Crystal, Symmetry, Case, Theory, Remark, Principal component of A(¹⁷O) with the smallest absolute value [MHz], Intermediate-magnitude principal value of the ¹⁷O hyperfine tensor [MHz], ¹⁷O HFC principal value A_ii (greatest in magnitude) [MHz], Core-polarisation term of the isotropic ¹⁷O HFCC [MHz]
monoclinic Ga2O3, -, "sulfur on the oxygen site (S_O), charge +3, spin 1/2, on the O site with 3 Ga at a mean 1.91 Å, about C1 symmetry, nucleus: O with 3 Ga at 1.86 to 1.98 Å, 2.7 Å from the atom with the most spin", HSE, this charge is never the stable one, -4.94, -5.05, -41.0, 9.89
monoclinic HfO2, "P21/c, monoclinic", "fluorine on the oxygen site adjacent to titanium on the hafnium site (F_O–Ti_Hf), charge 0, spin 1/2, on the O site with 3 Hf at a mean 2.08 Å, about C1 symmetry, nucleus: O with 1 Ti at 2.12 Å and 3 Hf at 2.12 to 2.22 Å, 2.12 Å from the atom with the most spin", HSE, -, -0.68, 3.23, 4.24, -0.10
alpha-Al2O3, R-3c, "Y on Al's site next to Zn on Al's site, charge +2, spin 3/2, about C1 symmetry, nucleus: O with 3 Al at 1.91 to 2.13 Å, with the most spin", HSE, the ground state is unsure, 21.1, 21.5, -92.8, 32.3
alpha-quartz SiO2, "P3221, trigonal", "arsenic on the silicon site adjacent to hafnium on the silicon site (As_Si–Hf_Si), charge 0, spin 1/2, about C1 symmetry, nucleus: O with 1 As at 1.72 Å and 1 Hf at 1.97 Å, 1.72 Å from the atom with the most spin", HSE, this charge is never the stable one, -0.78, -1.06, -17.0, 3.46
monoclinic ZrO2, -, "nitrogen on the oxygen site adjacent to yttrium on the zirconium site (N_O–Y_Zr), charge -1, spin 1/2, on the O site with 4 Zr at a mean 2.21 Å, about C1 symmetry, nucleus: O with 3 Zr at 2.05 to 2.17 Å, 2.85 Å from the atom with the most spin", HSE, this charge is never the stable one, -1.97, -2.08, -16.6, 3.87
HfZrO4, "Pc, monoclinic", "aluminum on the hafnium site adjacent to nitrogen on the oxygen site (Al_Hf–N_O), polar orthorhombic phase, Hf and Zr in alternate (001) planes, charge +3, spin 1/2, on the O site with 2 Hf and 1 Zr at a mean 2.11 Å, about C1 symmetry, nucleus: O with 1 N at 1.32 Å, 1 Hf at 2.16 Å and 1 Zr at 2.54 Å, 1.32 Å from the atom with the most spin", HSE, -, 16.1, 18.3, -106, 32.7